{"formula": "amorphous In-Ga-Zn oxide (In:Ga:Zn = 2:1:1)", "case": "Ga atom (bonded to 4 O at 1.81 to 1.88 Å), defect-free, quenched sample 6", "xc": "r²SCAN with semicore states", "remark": "such values missed their lab check; a learned potential made the glass", "C_Q (e²qQ/h) of ⁷¹Ga [MHz]": 13.0}
{"formula": "InGaZnO4 quenched into the amorphous state at 3 K ps⁻¹", "case": "Ga atom (bonded to 5 O; to 4 O without the defect; 3.96 Å from the defect) at an O vacancy (charge +2; the missing O was bonded to 3 In; nearest metals In at 2.2 Å, In at 2.3 Å, In at 2.4 Å, Zn at 2.8 Å and Ga at 3.4 Å)", "xc": "HSE06 on r²SCAN geometries", "remark": "such values missed their lab check; a learned potential made the glass; includes a lasting rearrangement of the glass", "C_Q (e²qQ/h) of ⁷¹Ga [MHz]": -10.4}
{"formula": "a-InGaZnO (In:Ga:Zn = 5:1:3)", "case": "Ga atom (bonded to 5 O at 1.88 to 2.01 Å), defect-free, melt-quenched sample 3", "xc": "LAK on r²SCAN geometries", "remark": "such values missed their lab check; a learned potential made the glass", "C_Q (e²qQ/h) of ⁷¹Ga [MHz]": -15.5}
{"formula": "a-InGaZnO (In:Ga:Zn = 1:1:4)", "case": "Ga atom (bonded to 4 O; 2.85 Å from the defect) at interstitial H (charge -1; as a hydroxyl; nearest metals Zn at 2.4 Å, Zn at 2.5 Å, Ga at 2.5 Å, Ga at 2.8 Å and In at 3.2 Å)", "xc": "LAK on r²SCAN geometries", "remark": "such values missed their lab check; a learned potential made the glass; it may ionize in a larger cell; metals trap two of the electrons, and in HSE06 such forms are almost never as stable as charge +1; includes a lasting rearrangement of the glass", "C_Q (e²qQ/h) of ⁷¹Ga [MHz]": -12.7}
{"formula": "a-InGaZnO (In:Ga:Zn = 1:4:1)", "case": "Ga atom (bonded to 4 O at 1.83 to 1.87 Å) (the 3rd highest in coupling of 4 such), defect-free, melt-quenched sample 1", "xc": "r2SCAN", "remark": "such values missed their lab check; a learned potential made the glass", "C_Q (e²qQ/h) of ⁷¹Ga [MHz]": -11.0, "asymmetry parameter of the nuclear quadrupole interaction": 0.26}
{"formula": "amorphous In-Ga-Zn oxide (In:Ga:Zn = 10:1:1)", "case": "Ga atom (bonded to 4 O; 2.62 Å from the defect) at interstitial H (charge +1; as a hydroxyl; nearest metals Zn at 2.4 Å, In at 2.6 Å, Ga at 2.6 Å, In at 2.7 Å and In at 2.8 Å)", "xc": "HSE06 on r²SCAN geometries", "remark": "such values missed their lab check; a learned potential made the glass", "C_Q (e²qQ/h) of ⁷¹Ga [MHz]": 12.2}
{"formula": "amorphous Ga2O3", "case": "Ga atom (bonded to 5 O; 3.06 Å from the defect) at interstitial H (charge -1; as a hydroxyl; nearest metals Ga at 2.4 Å, Ga at 2.7 Å, Ga at 2.8 Å, Ga at 2.9 Å and Ga at 3.1 Å)", "xc": "HSE06 on r²SCAN geometries", "remark": "such values missed their lab check; a learned potential made the glass; metals trap two of the electrons, and in HSE06 such forms are almost never as stable as charge +1", "C_Q (e²qQ/h) of ⁷¹Ga [MHz]": 11.3}
{"formula": "a-In-Ga-O (cation ratio In:Ga = 1:2)", "case": "Ga atom (bonded to 5 O; 2.96 Å from the defect) at interstitial H (charge +1; as a hydroxyl; nearest metals Ga at 2.4 Å, Ga at 2.4 Å, Ga at 2.7 Å, Ga at 2.8 Å and Ga at 3.0 Å)", "xc": "LAK on r²SCAN geometries", "remark": "such values missed their lab check; a learned potential made the glass; includes a lasting rearrangement of the glass", "C_Q (e²qQ/h) of ⁷¹Ga [MHz]": 21.8}